Computed values

Formula  System  Method  Remark  Result
a-Ta2O5-Nb2O5 (45 mol% Nb2O5, balance Ta2O5)  -  r²SCAN+rVV10  a learned potential made the glass; the cells have voids  optical dielectric constant 4.26; ε_static 22.8
a-SnO2-Ga2O3-In2O3 (25.2 mol% Ga2O3 and 14.7 mol% In2O3, balance SnO2)  -  r²SCAN+rVV10  a learned potential made the glass  Cahill–Pohl κ_min at 300 K 0.96 W/m-K; Cahill-Pohl minimum thermal conductivity at high temperature 1.1 W/m-K; longitudinal sound velocity v_l 5.20 km s⁻¹; transverse sound velocity v_t 2.64 km s⁻¹
a-SiO2-B2O3-Al2O3 (molar ratio 78.8:16.4:4.8)  -  r²SCAN+rVV10  a learned potential made the glass; the cells have voids  longitudinal sound velocity v_l 5.25 km s⁻¹; transverse sound velocity v_t 3.15 km s⁻¹
a-Al25O62.5Si12.5  Ga_Al defect, mean over sites  HSE06 hybrid DFT  this method missed its lab check; a learned potential made the glass; HSE06 spreads holes too much in silica; only 1 of 6 sites gave a value  vertical transition level (+1 → 0) relative to the valence band maximum 1.51 eV; vertical trap depth below the conduction band edge for q = +1 → 0 4.17 eV